Within GGA-PBE, GaAl₂AsSb₂ [Pm, #6] is found to have a polycrystalline longitudinal sound velocity of 4.645 km s⁻¹, a transverse acoustic velocity vT in polycrystalline form of 2.692 km s⁻¹ and a θD^el of 293.4 K.
β′-AgZn was studied in PBE+D3(BJ) (remark: without LO-TO splitting), where its highest-frequency Γ mode without LO–TO splitting equals 166 1/cm.
Sn₂SbVO₆ [Pmm2, #25] (lattice fixed to that of Sn₂SbNbO₆) was studied in HSE, where its net spin moment equals 0.1 μB/atom.
InAlPAs [R3m, #160] ((0001)-plane biaxial strain: +2%) was studied in GGA-PBEsol, where its a equals 4.156 Å, its lattice constant c equals 19.87 Å, its mass density equals 4.151 g/cc, its average nearest-neighbor distance equals 2.484 Å, its d_min(In–first shell) equals 2.556 Å and its largest In–ligand distance in the first coordination shell equals 2.590 Å.
Within GGA-PBE, AuIn₃PAs₃ [Amm2, #38] is found to have a formation energy per atom of -0.1 eV/atom.
Ba2AlNbO6 [Fm-3m] was studied in GW (G0W0@PBE), where its calculated electronic band gap equals 4.4 eV.
Within GGA-PBEsol, Au₃Cu₃Sn₂ [Pmm2, #25] is found to have a volume of 17 Å3/atom.
MgScAlO₄ [R3m, #160] (+0.8% uniaxial deformation along [11-20]) was studied in SevenNet-l3i5 (machine-learned potential), where its ΔE vs. the undeformed cell equals 0.384 meV atom⁻¹ and its uniaxial stress (tension positive) equals 1.385 GPa.
Within HSE06@PBE, Ga₃PAs₂ [P3m1, #156] (P3m1 ordering, 33% unlike pairs) is found to have a calculated electronic band gap of 1.4 eV.
omega-phase niobium metal was studied in GGA-PBEsol, where its softest optical mode frequency at q = 0 (negative if unstable) equals -173.3 1/cm.
Within GGA-PBEsol, Al2NP [P3m1] is found to have a bulk modulus of 117 GPa.
NbMnN [I-4m2, #119] was studied in GGA-PBEsol, where its near-Fermi-level density of states (DOS, window half-width ≈ 0.2 eV) equals 0.682 states/eV per atom, its spin polarisation of the electronic states near the Fermi level equals -30.37 % and its maximum site-projected spin moment equals 3.106 μB.